Simulation summary

dissociation of adsorbed CHCCC into adsorbed CCCC and H on Ru(10-15) by r2SCAN+rVV10//rev-vdW-DF2 (remark: not checked against measurements) => reaction energy (each species adsorbed separately) -0.23 eV
amorphous SiO2 surface with an OH density of 4.1 nm⁻², reaction [C2H3O2]* + MoF6 → F* + [C2H3O2]MoF5 at a full inhibitor layer of acetic acid (bound by AcOH + OH* → C2H3O2* + H2O; 3.4 per nm²), 1.45 nm² surface unit cell by r2SCAN+rVV10 (remark: not checked against measurements; one patch of a glass that a learned potential made; the slab has a lower form) => reaction energy (from the separated reactants to the adsorbed products) -0.72 eV
splitting of chemisorbed Mo(CH2CHCHCH) into a molybdenum adatom and adsorbed CH2CHCHCH on Mo(110) by optB88-vdW//rev-vdW-DF2 (remark: this method puts whole depositions too far uphill) => reaction energy (each species adsorbed separately) -0.08 eV